DFT results

According to r2SCAN with HSE06 band edges, interstitial Co in C-type O₃Sc₂ (remark: a lower state may be missing; less sure for a partly filled d or f shell; a charge may not be stable; the host's gap may be too narrow) has a (-/2-) double acceptor level above the valence band of 5.44 eV, a (-/2-) double acceptor level below the conduction band of 0.25 eV, a (2-/3-) triple acceptor level above the valence band of 5.62 eV and a (2-/3-) triple acceptor level below the conduction band of 0.08 eV.
At the r2SCAN+rVV10 level, the reaction P=O + HCl → P(Cl)-OH of one molecule with one P=O bond in BPSG (Si₂₈B₆P₄O₇₅ model, Si:B:P = 14:3:2) (at one 1.45 Å bond picked as typical, with the attacked P bonded to O at 1.45, O at 1.56, O at 1.56 and O at 1.58 Å, and the double bond's O to 1 P, at the transition state) (remark: the glass is a bond-switching model) shows a QTAIM charge of the attacked P center of 3.61 e, a q_Bader(double-bond O) of -1.42 e, a net Bader charge on the reacting molecule's Cl of -0.60 e and a q_Bader(transferred H) of 0.69 e.
At the HSE06 + transition-state theory with r2SCAN prefactors level, H interstitial in amorphous In-Ga-Zn-O (In:Ga:Zn = 1:3:2) (remark: a learned potential made the glass; the activation energy is too high, to judge by measurements) shows an inter-sample standard deviation of the diffusivity activation energy, charge state +1, between 100 and 400 °C of 0.16 eV.
According to r2SCAN molecular dynamics, one impact of a neutral 50 eV Ar atom on Mo(110) without adsorbates (normal incidence, impact parameters 1.56 and 1.68 Å to two top-layer Mo atoms, slab at 0 K, depth measured from the topmost host atom, positive inward) (remark: one trajectory, not a mean) has an instantaneous separation r between the projectile and its nearest neighbour at 27.9 fs of 1.74 Å, an instantaneous separation r between the projectile and its nearest neighbour at 34.2 fs of 1.64 Å, an instantaneous separation r between the projectile and its nearest neighbour at 38.5 fs of 1.46 Å, an instantaneous separation r between the projectile and its nearest neighbour at 48.8 fs of 2.31 Å, an instantaneous separation r between the projectile and its nearest neighbour at 75.6 fs of 2.43 Å and an instantaneous separation r between the projectile and its nearest neighbour at 111.1 fs of 3.50 Å.
According to HSE06 on r2SCAN+rVV10 geometries, a free-standing (100) film of 8 cation layers cut from tetragonal (P42/nmc) Hf0.5Zr0.5O2 (indexed on a 3.6 × 3.6 × 5.2 Å cell, Hf and Zr in alternate planes, at -3% biaxial strain, bare) (remark: not checked against measurements; the film left that phase as it relaxed, and what it became depends on the search) has an absolute value of the vacuum-level discontinuity across the film of 0.00 eV.
At the r2SCAN+rVV10 level, the removal of one surface atom as ZrO2(g) on initially bare ZrN(100), after replacing 4.8 N per nm² by 2 O each (0.84 nm² cell) (remark: not checked against measurements; a rebuilt layer, which a real surface needn't reach; an upper bound) shows a removal energy at the easiest site found, with any ligands taken from the surface of 7.88 eV.
According to DFT-r2SCAN, an O atom (bonded to 4 In; 3.12 Å from the defect) at interstitial H (charge +1; as a hydroxyl; nearest metals Ga at 2.5 Å, In at 2.5 Å, In at 2.6 Å, In at 2.6 Å and In at 3.1 Å) in indium gallium oxide (amorphous, 3 In per 1 Ga) (remark: such values missed their lab check; a learned potential made the glass) has a ¹⁷O quadrupole coupling C_Q (eQV_zz/h) of -2.90 MHz and an electric field gradient asymmetry parameter of 0.44.
According to HISS, interstitial H near the interface of amorphous SiO2 on monolayer MoS2 (0.4 Å into the monolayer MoS2 from interface 2, bonded to 1 O at charge +1, bonded to 1 S at charge -1) (remark: one site in one model; a metastable level in HSE06; includes a wider rearrangement of the stack; the same calculation in HSE06 missed its lab check) has an energy separation from the monolayer MoS₂ VBM up to the (+1/0) transition level of 2.02 eV.